Within HSE06 ΔSCF on r²SCAN+rVV10 geometries, a Cl atom (bonded to Mo, and to Zn of the surface; Cl-Mo 2.69 Å, Cl-surface Zn 2.34 Å) of intact adsorbed MoO2Cl2 on hydroxylated wurtzite ZnO(0001), with 5.6 bridging OH per nm² (coverage 0.92 per nm²) (remark: not checked against measurements; the slab has an unscreened polarization field; partly dissociated, with a bond stretched by over 18%; a bond of the surface opens) is found to have a Cl 2p3/2 core-level shift with respect to Mo-bound Cl in gaseous MoO$_{2}$Cl$_{2}$ of -4.65 eV.
the reaction IrCp(CO)2* → Ir(CO)2* + (Cp)* on Si-terminated IrSi(011) (axes b < a < c) was studied in rev-vdW-DF2 (remark: this method puts whole depositions too far uphill), where its energy of reaction with all species adsorbed separately equals -1.02 eV.
O interstitial in an amorphous In-Zn mixed oxide (In:Zn = 1:3 by moles of metal) (at a site where it rests at charge 0 as a peroxide ion, with O bonded to Zn at 1.94 Å, Zn at 2.08 Å, Zn at 2.15 Å, and O bonded to Zn at 1.99 Å, Zn at 2.14 Å, Zn at 2.29 Å, Fermi level at the conduction band minimum, against ½O2) was studied in DD-PBE0 (remark: a learned potential made the glass; not checked against measurements, and a related check on crystals missed; one site in one model), where its ΔE$_{f}$ (charge 0) equals 0.80 eV.
the reaction Sc(C2H5)I2* → Sc(C2H4)I2* + H* on Al/Sc-terminated Al3Sc(111) was studied in harmonic transition-state theory on RPBE//rev-vdW-DF2 (remark: the barrier may be too low, as DFT didn't follow the whole path), where its log10 of the forward rate constant in s⁻¹ at 200 °C equals 5.8, its log10 of the forward rate constant in s⁻¹ at 300 °C equals 7.0, its log10 of the forward rate constant in s⁻¹ at 400 °C equals 8.0 and its lg(k$_{rev}$/s⁻¹) at 300 °C, site-normalised, unit coverages equals 9.3.
Within r2SCAN, an O atom (bonded to 1 In and 2 Ga; 4.00 Å from the defect) at interstitial H (charge +1; as a hydroxyl; nearest metals Zn at 2.5 Å, Ga at 2.5 Å, Zn at 2.5 Å, Ga at 2.7 Å and Zn at 3.0 Å) in amorphous InGaZnO4 of low density (5.53 g/cm³) (remark: such values missed their lab check; a learned potential made the glass) is found to have a ¹⁷O C_Q of 4.89 MHz and a η$_{Q}$ of 0.11.
Within r²SCAN-D4/SMD//B3LYP-D4, HF-mediated Si–O bond scission in the SiO$_{2}$ model cluster Si(OH)$_{2}$F-OSiH$_{3}$ in water (3 additional explicit H₂O, etchant at 1 mol L⁻¹, associative reaction path) (remark: this method missed its lab check; the change with temperature is unreliable) is found to have a log10 of the pseudo-first-order Eyring rate constant per bond in s⁻¹ at 80 °C and 1 mol/L etchant of 5.8.
Mg$_{i}$ in β-Si$_{3}$N$_{4}$ (in the q = +2 charge state) was studied in HSE06 (partly with r²SCAN force constants) + T-matrix (remark: not checked against measurements; the defect's scattering is probably a little low; a weak resonance can come from the cell's size; this method makes the pure crystal's conductivity far too high; rough, as an atom is too loosely held to be harmonic), where its ν$_{res}$ for phonon scattering equals 3.0 THz.
The reaction Ru(EtCp)2 → Ru(EtCp)* + EtCp* (Ru(EtCp)2 = bis(ethylcyclopentadienyl)ruthenium) at a full inhibitor layer of CF3COOH (bound by CF3COOH → C2O2F3* + ½ H2; 6.1 per nm²), less one molecule per cell, on bare Cu(111) (1.48 nm² cell) was studied in optB88-vdW//r²SCAN+rVV10 (remark: not checked against measurements; a surface atom is drawn up, over an unknown barrier; from a constrained structure, not a true saddle; the inhibitors move aside, over an unknown barrier), where its E$_{TS}$ − E(separated reactants) equals 2.70 eV and its shift of the transition-state energy by the inhibitor, inhibited less uninhibited surface, each at its best site equals 2.92 eV.